First-principles data

full-Heusler Ni2TiSn, (110) face
functional: RPBE
adsorption energy of H by RPBE: -0.72 eV